First-principles data

formula & case & theory & remark & E_TS − E(separated reactants) [eV] & ΔE‡ (from the adsorbed state) [eV] \\
\hline
amorphous HfO2 with 6.7 OH/nm² & reaction [C6H6N]* + GaMe3 → Me* + [C6H6N]GaMe2 (GaMe3 = trimethylgallium) at a full inhibitor layer of aniline (bound by aniline + OH* → C6H6N* + H2O; 4.2 per nm²), slab cell with a surface area of 1.19 nm² & rev-vdW-DF2//r²SCAN+rVV10 & not checked against measurements; from a constrained structure, not a true saddle; one patch of a glass that a learned potential made & 1.39 & 1.84 \\